DFT results

Formula, Symmetry, Case, lab value, Method, Remark, Result
(11-20)-oriented trigonal CsCdTlCl6 surface, No. 149, 13.6 Å film, -, HISS, -, calculated E_gap 4.00 eV
wurtzite CdS, -, -, "band gap 2.5 eV (wurtzite, bulk)", HSE06, -, calculated widest DOS gap near the Fermi level EF 2.181 eV; calculated energy gap between occupied and unoccupied states 2.181 eV
(111)-oriented cubic Ti6Ga2O surface, No. 225, 13.9 Å film, -, r²SCAN, -, E_surf 2.37 J/m²
hexagonal Fe7Co, No. 187, "Mn atom occupying a Fe lattice site (Mn_Fe) (site 2 of 4), 14.3% Mn", -, HSE06, "doubtful: the cells may be in different spin or electronic states, so their differences needn't come from the stated change", DOS within ~0.4 eV of EF 0.790 states/eV per atom